Calculated properties

α-cristobalite SiO2(101) with 4.9 single silanols per nm², Hf atom (in C12H15HfS; bonded to 10 C and S, and to O of the surface) of the adsorbed product of the step O-Hf(MeCp)2(OMe)* + H2S → O-Hf(MeCp)2(SH)* + MeOH (earlier: Hf(MeCp)2Me(OMe) binds at O-H and loses Me as CH4), coverage 0.61 per nm² | r2SCAN ΔSCF on r2SCAN+rVV10 geometries (remark: its lab check passed, but had no case like this; its calibration, in a metal, may not carry over; the product may have lower forms; less sure for a transition metal in a compound) | binding energy E$_{b}$ of the hafnium 4f7/2 level with respect to the vacuum level of the surface without adsorbates (calibrated to one measured line) 21.71 eV
formation of HfFCl(OH)$_{2}$ and Hf(OH)$_{4}$ from HCl and Hf(OH)$_{3}$(OHfF(OH)$_{2}$) in an aqueous medium, solutes in molecular (undissociated) form, 1 M in pure water, implicit solvation only | DLPNO-CCSD(T)/CBS//B3LYP-D4 plus ωB97M-V/SMD solvation (remark: checked against only a few measurements) | reaction free energy at 25 °C -22.2 kJ/mol
gas-phase protolysis Rh(C2H4)2Cp + HCOOH → Rh(C2H4)2(HCOO) + CpH | PW6B95-D3(BJ)//ωB97X-D3(BJ) (remark: the same calculation in ωB97M-V missed its lab check on transition metals' reaction enthalpies) | 298 K reaction enthalpy 81.8 kJ/mol
Ta$_{2}$O$_{5}$ (amorphous), reaction Ta-O + H2O → Ta-OH + H-O of one molecule with one Ta-O bond, for one representative 1.81 Å Ta–O bond, attacked Ta coordinated by 5 O, leaving O by 2 Ta, Ta–O–Ta angle 141° | PBE0-D3(BJ) on r2SCAN+rVV10 geometries (remark: a learned potential made the glass) | calculated zone-center band gap of the bare supercell before adding the molecule 5.52 eV | calculated reactant-state energy gap of the cell at the Gamma point (molecule alongside) 5.49 eV
bare TiN(100), (1-ethyl-1,4-cyclohexadiene)(ethylbenzene)ruthenium adsorbed on a full inhibitor layer of trimethoxy(propyl)silane (bound by Si(nPr)(OMe)3 → SiC5H13O2* + CH3O*; 1.7 per nm²), 1.78 nm² cell | r2SCAN+rVV10 (remark: not checked against measurements; its electronic state is in doubt) | molecular ΔE$_{ads}$ (negative for binding) -0.69 eV
reaction NbCl$_{5}$(g) + 13/4 SiH$_{4}$(g) → NbSi$_{2}$(s) + 5/4 SiCl$_{4}$(g) + 13/2 H$_{2}$(g), per NbCl$_{5}$ consumed | optB88-vdW//rev-vdW-DF2 (remark: this method missed its lab check, putting depositions too far uphill) | E$_{elec}$(products) − E$_{elec}$(reactants) -1.82 eV | Gibbs free energy of reaction at 200 °C and 1 bar partial pressure of each gas -3.55 eV | Gibbs free energy of reaction at 300 °C and 1 bar partial pressure of each gas -3.86 eV | Gibbs free energy of reaction at 400 °C and 1 bar partial pressure of each gas -4.20 eV
Ru [P63/mmc], W on Ru's site at the I1 stacking fault on (0001) | RPBE on r2SCAN geometries (remark: not checked against measurements; the reference site may not be converged) | segregation energy at the site closest to the fault plane (negative = bound) -0.048 eV
SiO$_{2}$ model cluster Si(OSiH$_{3}$)F$_{2}$-OSiH$_{3}$ at the second transition state of its silicon–oxygen bond scission by H$_{3}$PO$_{4}$ in aqueous medium, 3 further explicit waters, etchant at 1 mol/L, associative path; at this point: 2 H transfers | ωB97M-V/SMD//B3LYP-D4 | Wiberg bond order (WBO) of the silicon–oxygen bond to the leaving group 0.48 | IAO charge on the central Si atom 1.97 e | net atomic charge of the leaving O from IAO population analysis -0.91 e
self-trapped holes (a peroxide at charge +2) in amorphous In-Ga-Zn oxide (In:Ga:Zn = 3:1:2), on atoms within a few Å of an O site at the top of the valence band, originally bonded to Zn at 1.97 Å, Zn at 1.99 Å, In at 2.09 Å, Zn at 2.17 Å | DFT-HSE06 (remark: a learned potential made the glass; not checked against measurements, and a related check on crystals missed; one site in one model) | transition level ε(+2/0) measured down from the CBM 1.51 eV | transition level ε(+2/0) measured from the VBM 0.80 eV
clean Si(001)-2×1, band of the bend of SiH bonded to three Si (2 modes per cell) at the reacting site after the step H2O(g) → OH* + H* (at the two atoms of one dimer (bare Si and bare Si)), 2.4 nm² cell | r2SCAN+rVV10 (remark: not checked against measurements; this method's intensities are noisy on Si and Ge, and weak ones by twofold or more; the product may have lower forms) | infrared intensity per cell for polarization perpendicular to the surface 0.5 km/mol
reaction Ir(hfac)* + O* → Ir* + CF3C(O)2CHC(CF3)O* on Ir(211), hfac: hexafluoroacetylacetonate | RPBE//rev-vdW-DF2 (remark: the barrier may be too low, as DFT didn't follow the whole path; a much lower path may exist) | activation barrier with respect to the separately adsorbed reactants 2.64 eV
interstitial N at the Σ5 (310)[001] symmetric tilt grain boundary in fluorite NiSi2, one solute atom per 0.92 nm² | DFT-PBEsol (remark: not checked against measurements; the fracture surfaces are metastable; the cut leaves faces that lie above the crystal's plain ones) | Rice-Wang change in work of separation per solute atom, solute at its most stable site on either fracture surface (negative if embrittling) -0.58 eV